* Hf5VC2N4 [P3m1], neutral antisite N on the C sublattice (next to 3 Hf and 3 V), 48-atom supercell, referenced to the pure elements: r2SCAN+D3(BJ)-ATM (remark: doubtful: it includes the strain energy of another functional's geometry) formation energy -2.04 eV
* Mg12RhIn3 [P4/mmm], neutral H in an interstitial position, 32-atom supercell, referenced to the pure elements: hybrid DFT (HSE06) (remark: doubtful: it includes the strain energy of another functional's geometry) formation energy 0.04 eV
* MgTe [Imm2], neutral He interstitial, under +0.5% of biaxial strain in the (110) plane, 32-atom cell, Mg-rich: DFT (PBEsol) formation energy 0.30 eV
* La3PSe2 [C2/m], neutral P interstitial, 36-atom cell, from the pure elements: hybrid DFT (HSE06) (remark: doubtful: it includes the strain energy of another functional's geometry) formation energy 1.62 eV
* CoNi [Pmmn], neutral Co vacancy (next to 4 Co and 8 Ni), 24-atom cell, Ni-rich: DFT (r2SCAN) formation energy 1.84 eV
* Ca2Cu4ZnGe3 [P-4m2], neutral Cu vacancy defect (site 2 of 3), 30-atom supercell, referenced to the pure elements: hybrid DFT (HSE06) (remark: doubtful: it includes the strain energy of another functional's geometry) formation energy 0.94 eV
* VCr4Al [F-43m], neutral antisite vanadium on the Cr sublattice, 24-atom supercell, referenced to the pure elements: MS0 formation energy -0.13 eV
* Mg14YSn [P-6m2], neutral Mg vacancy (next to 10 Mg and 2 Y), 32-atom cell, from the pure elements: hybrid DFT (HSE06) (remark: doubtful: it includes the strain energy of another functional's geometry) formation energy 1.22 eV